First-principles data

H diffusing outward at the Rh(111) surface, the most weakly bound atom of an adsorbed layer of 14.2 H atoms/nm² (8 per cell), with the others left on the surface, from its most stable site up to 2.15 Å deep to that on the surface, no tunneling by r²SCAN+rVV10 + harmonic transition-state theory on rescaled rev-vdW-DF2 geometries and vibrations (remark: not checked against measurements; the slab may have a lower magnetic state) -> log10 of the rate constant in s⁻¹ (200 °C) 10.5, log10 of the rate constant in s⁻¹ (300 °C) 11.0, log10 of the rate constant in s⁻¹ (400 °C) 11.2